Simulation summary

Formula, Space group, Case, Theory, z_max − z_min of the non-H nuclei in the slab [Å], d_min (non-H atoms only) [Å]
(1 0 0)-oriented ordered Si₀.₅Ge₀.₅ surface, "I4̄m2, #119", "3.9 Å film, hydrogen-capped", PBEsol, 2.012, 2.341